Calculated properties

Crystal  System  Method  Remark  Result
zinc-blende InSb  Ru interstitial (Ruᵢ)  r2SCAN+rVV10  the spin is unsure; a lower state may be missing; the guest may have taken a host atom's site  number of unpaired electrons in the +1 charge state 1; on-site magnetic moment of Ru in the +1 charge state, integrated over the PAW sphere 0.62 μ_B
NH₃-induced Ge-Ge bond breaking in GeH₂(GeH₃)-GeH₃ (a germanium cluster model) in water  1 M etchant, +3 explicit H2O, direct reaction, no adduct formed  PBE0-D3(BJ)/SMD//B3LYP-D4  this method missed its lab check  free energy of the pre-reaction complex with respect to the isolated reactants at 25 °C 25.0 kJ/mol; Gibbs energy of the first intermediate relative to the separated reactants (with the bond broken and a new group on the center, 25 °C) 136.6 kJ/mol; relative free energy of the bond-cleaved second intermediate bearing a new group on its center (25 °C, sum of isolated reactants set to zero) 139.4 kJ/mol; Gibbs energy ΔG of transition state 3 (hydrogen transfer step) with respect to infinitely separated reactants at 25 °C 152.9 kJ/mol; free energy of the product complex with respect to the isolated reactants at 25 °C 67.9 kJ/mol
freestanding (100) film of orthorhombic TiO₂ (brookite, space group Pbca) with a thickness of 6 cation layers  reference cell for hkl: 9.2 × 5.4 × 5.1 Å, adsorbate loading per face: 1 H₂O per 28 Å²  r2SCAN on r2SCAN+rVV10 geometries  not checked against measurements; sensitive to the arrangement of H  magnitude of the vacuum-level step across the film 0.00 eV
gallium zinc oxide (amorphous, 5 Ga per 1 Zn)  O atom (bonded to 2 Ga; 2.78 Å from the defect) at an O vacancy holding two H (charge +2; as one H on metal and a hydroxyl; the missing O was bonded to 3 Ga; nearest metals Ga at 1.8 Å, Ga at 1.9 Å, Ga at 2.2 Å, Ga at 3.4 Å and Ga at 3.7 Å)  r²SCAN  not checked against measurements; a learned potential made the glass; without the cell's charged background, about 0.2 eV higher per unit of positive charge; with the core hole its sign may differ  initial-state O 1s core-level shift (CLS) from the mean O binding energy in the defect-free film -0.45 eV; initial-state O 1s core-level binding energy shift relative to the same atom in the defect-free structure 0.47 eV